{"compound": "Rb2SrCr2O8", "space_group": "R-3m", "system": "(01-12) surface, ending in O over Rb", "method": "DFT (r2SCAN)", "surface energy [J/m²]": 0.36}